Zn on Si's site in zinc-blende SiGe (F-43m) (an ordered alloy, charge -1, spin 1/2, about Cs symmetry, nucleus: Ge with 4 Si at 2.40 to 2.41 Å, 3.89 Å from the atom with the most spin, mean of 2 alike) was studied in HSE06 (remark: probably depends on the cell's size; the isotropic part lacks core polarization), where its isotropic ⁷³Ge hyperfine constant equals -4.26 MHz and its ⁷³Ge dipolar hyperfine constant T (A∥ = a_iso + 2T) equals -2.12 MHz.
Al on Ge's site next to S on Ge's site in diamond-cubic Ge (Fd-3m) (at the measured lattice, charge 0, spin 1/2, about C3v symmetry, nucleus: Ge with 4 Ge at 2.45 Å, 3.92 Å from the atom with the most spin, mean of 6 alike) was studied in DD-PBE0 on HSE06 geometries (remark: the cell is far too small for this state; sensitive to the k-mesh; rough, as it's sensitive to the k-mesh; the isotropic part lacks core polarization), where its isotropic ⁷³Ge hyperfine constant equals -18.4 MHz and its ⁷³Ge dipolar hyperfine constant T (A∥ = a_iso + 2T) equals -0.45 MHz.
Within HSE06, substitutional As on the Ge site next to substitutional F on the O site in rutile GeO2 (P42/mnm) (charge +1, spin 1/2, about Cs symmetry, nucleus: Ge with 6 O at 1.84 to 1.93 Å, 2.84 Å from the atom with the most spin) (remark: this charge is never the stable one; the isotropic part lacks core polarization) is found to have an isotropic ⁷³Ge hyperfine constant of -14.6 MHz and a ⁷³Ge dipolar hyperfine constant T (A∥ = a_iso + 2T) of -0.14 MHz.